Calculated properties

Formula	Symmetry	Theory	Remark	Formation energy [eV per atom]
zirconium hafnium nitride Zr3Hf3N8	Imm2, no. 44	r2SCAN	doubtful: it includes the strain energy of another functional's geometry	-1.8
Sc-Pt-Cd-Zn compound Sc2PtCdZn2	Amm2, no. 38	PBEsol	-	-0.6
tin manganese oxide SnMn3O7	P21/m, no. 11	PBE+U	-	-1.8
Sn4S5Se3	Cm, no. 8	PBEsol	-	-0.4
yttrium lutetium aluminum oxide YLuAl2O6	I-42m, no. 121	PBEsol	-	-3.3
chromium manganese antimonide CrMnSb2	Pnnm, no. 58	SevenNet-l3i5 (machine-learned potential)	-	0.0
Fe-Co-Pt compound Fe5Co3Pt2	P4/mmm, no. 123	PBE	doubtful: it includes the strain energy of another functional's geometry	-0.1
cadmium zinc aluminum oxide CdZnAl4O8	Cm, no. 8	r2SCAN+D3(BJ)	doubtful: it includes the strain energy of another functional's geometry	-2.7
Al-Co compound Al2Co	P-3m1, no. 164	RPBE	-	-0.2
Mg2SnSiN4	I-4, no. 82	PET-OMAD-S (machine-learned potential)	-	-0.8
C15 CaIr2	Fd-3m	rSCAN	doubtful: it includes the strain energy of another functional's geometry	-0.5
AuBiAsCl	R3m	MACE-MPA-0 (machine-learned potential)	doubtful: it relaxed to a cell whose proportions differ from the given one's by over 8%	-0.2